r2SCAN predicts that Hf2Zr6C3 (R-3m) has a majority-minus-minority spin polarisation of the current of 0.00 %, a ħω_p (minimum over directions) of 1.87 eV, an ωp (maximum over directions) of 3.42 eV, a resistivity × mean free path (ρλ) of 21.4 10⁻¹⁶ Ω m², a best-axis ρλ product of 16.5 10⁻¹⁶ Ω m² and a product of bulk resistivity and mean free path along the least favourable axis of 51.4 10⁻¹⁶ Ω m². r2SCAN predicts that the gallium aluminum nitride GaAl2N3 (Cmc2_1, no. 36) has a shear elastic modulus of 126 GPa and a tensile modulus of 314 GPa. r2SCAN+U gives the magnesium titanium oxide Mg4TiO5 (P2/c, no. 13) a calculated density of 3.93 g/cm^3 and an energy relative to competing phases of 38 meV per atom. r2SCAN gives Nb4SiSb2 (I4/mcm, no. 140) a magnetic moment per atom of 0.0 Bohr magnetons per atom. r2SCAN+rVV10 predicts that CdInSeI (R3m) has an enthalpy of formation of -0.5 eV/atom. HSE06 gives the sodium tungsten oxide Na4WO5 (P-1, no. 2) a computed energy gap of 5.0 eV. Boltzmann equation in r2SCAN+rVV10 gives the magnesium vanadium sulfide Mg3VS4 (R-3m, no. 166) a wave-like tunneling fraction of the lattice thermal conductivity at 300 K from the Boltzmann transport equation with r2SCAN of 3.78 % and an average phonon linewidth-to-frequency ratio at 300 K from the Boltzmann transport equation with r2SCAN of 1.10 %. HSE06 with spin-orbit coupling predicts that zinc-blende Sn0.5Si0.5 has a ΔEg (smallest vertical gap minus band gap, HSE06 with SOC) of 0.30 eV and a HSE06 band gap reduction due to spin-orbit coupling of 0.10 eV. r2SCAN+U predicts that Cu2In2O5 (Pna21) has a computed smallest valence-to-conduction band separation at the same k-point of 1.58 eV and a computed electronic band gap Eg with SOC included of 1.48 eV. HSE06+D3 gives InGeSe (P-3m1, no. 164) an average volume per atom of 26 Å^3/atom. HSEsol gives Ge2Si (P43212) a computed smallest valence-to-conduction band separation at the same k-point of 1.48 eV, a computed electronic band gap Eg with SOC included of 1.38 eV, a calculated density of 4.97 g/cm^3 and an energy relative to competing phases of 161 meV per atom. PBEsol gives the (001) surface plane of zirconium molybdenum nitride Zr2MoN2 (I4/mmm, no. 139) a surface formation energy of 1.5 J/m2. HSEsol predicts that the magnesium telluride MgTe3 (P2_1/m, no. 11) has an enthalpy of formation of -0.4 eV/atom. Boltzmann equation in r2SCAN+U predicts that the copper titanium oxide CuTiO3 (P-1, no. 2) (remark: without scattering by spins) has a r2SCAN+U Boltzmann-transport phonon thermal conductivity anisotropy factor (highest/lowest direction) at T = 300 K of 2.18, a minimum over directions of the lattice thermal conductivity κl at 300 K from Boltzmann transport using r2SCAN with a Hubbard U correction of 4.65 W/(m K) and a r2SCAN+U direction-averaged lattice thermal conductivity κL at 300 K of 8.10 W/(m K). strained cells' levels (r2SCAN, without spin-orbit coupling) predicts that Ba2SrC4N2 (P2_1/c, no. 14) (temperature: 900, bands: hse06, carriers: electrons, doping: 19) has a deformation potential constant E1 for electrons of 2.2 eV. r2SCAN predicts that delafossite CuAlO2 (R-3m, no. 166) (temperature: 600, doping: 21) has a Nv*K* at 600 K for an electron density of 10²¹ cm⁻³ of 1.5, a ratio of the maximum n-type power factor along the best axis to the worst-axis power factor at the same carrier concentration and 600 K of 4.6, a complexity factor Nv*K* for p-type doping of 10²¹ carriers/cm³ at 600 K of 8.0 and a p-type power factor anisotropy at 600 K (best-axis peak over worst-axis value at the same doping) of 5.7.